First-principles data

When the aqueous cleavage of the Si-Si bond of SiH2-SiH2 in the ring SiH2(SiH2)5 (a cluster model of amorphous silicon) by water (3 further explicit waters, in pure water, associative path) is calculated with ωB97M-V/SMD//B3LYP-D4 (remark: this method missed its lab check), the electronic energy of the reactant complex relative to the separated reactants is -20.1 kJ/mol, the electronic energy of the first transition state relative to the separated reactants (Si-O forms and 2 H transfers) is 71.4 kJ/mol, the electronic energy of the first intermediate relative to the separated reactants (adduct) is 70.3 kJ/mol, the electronic energy of the second transition state relative to the separated reactants (Si-Si breaks) is 84.9 kJ/mol, the electronic energy of the second intermediate relative to the separated reactants (with the bond broken and a new group on the center) is 66.6 kJ/mol and the electronic energy of the third transition state relative to the separated reactants (2 H transfers) is 79.8 kJ/mol.
When the Va_O–Al_Hf center in monoclinic HfO2 (charge +2, spin 1/2, on the O site with 3 Hf at a mean 2.08 Å, about C1 symmetry, nucleus: O with 1 Al at 1.86 Å and 1 Hf at 2.13 Å, with the most spin) is calculated with r2SCAN on HSE06 geometries, the quadrupole coupling eQVzz/h of ¹⁷O is -11.1 MHz and the net spin on the atom (in its Voronoi cell) is 0.744 electrons.